Simulation summary

According to r2SCAN+rVV10, the band of the Si-F stretch of F bonded to Si (mixed with the motion of the slab's own bonds; 4 modes per cell) on amorphous SiO2 with a surface F coverage of 4.1 nm⁻² (cell covering 1.5 square nanometres) (remark: such values missed their lab check in r2SCAN+rVV10; one small patch, and a learned potential made the glass) has a min. harmonic freq. in the band of 952 cm-1, a harmonic wave number of the uppermost mode in the band of 986 cm-1, a harmonic frequency ω seen with the IR field perpendicular to the surface plane of 973 cm-1 and a harmonic wavenumber for an electric field parallel to the surface of 957 cm-1. According to r2SCAN+rVV10, the band of the rock of CH3 bonded to N (mixed with the rock of CH3 bonded to C; the lower in wavenumber of 2 such; 4 modes per cell) at the reacting site after the step O-H* + Hf(NEtMe)4 → O-Hf(NEtMe)3* + HNEtMe on Si(100)-(2×1), with one OH and one H on each dimer, and every OH on the same side of the row (1.2 nm² cell) (remark: the product may have lower forms) has a min. harmonic freq. in the band of 1097 cm-1 and a harmonic wave number of the uppermost mode in the band of 1135 cm-1.